Calculated properties

DFT (r2SCAN) run on Hg4Se2Te3Zn [I-4m2] finished: mass density = 7.383 g/cm³, average nearest-neighbour interatomic distance = 2.702 angstrom, lattice parameter along the a axis = 4.479 angstrom, unit-cell edge length c = 31.58 angstrom, mean bond length between the Zn site and its 4 nearest neighbours = 2.668 angstrom
r2SCAN+D3(BJ)-ATM run on BrCl3Na4 [Pm-3m] finished: cell volume per atom = 22.7 Å³/atom